First-principles data

Q: What does r²SCAN give for L21 MgNi2Sn (remark: not checked against measurements)?
A: The Mg s contribution to the projected density of states at the Fermi level is 2 %, the Mg p-orbital share of the PDOS at EF is 1 %, the Ni s contribution to the projected density of states at the Fermi level is 5 %, the Ni p-orbital share of the PDOS at EF is 5 %, the Ni d contribution to the projected density of states at the Fermi level is 61 % and the Sn s contribution to the projected density of states at the Fermi level is 3 %.

Q: What does r²SCAN give for YNi2Si2 (I4/mmm) (remark: not checked against measurements)?
A: The Ni p-orbital share of the PDOS at EF is 2 % and the Ni d contribution to the projected density of states at the Fermi level is 48 %.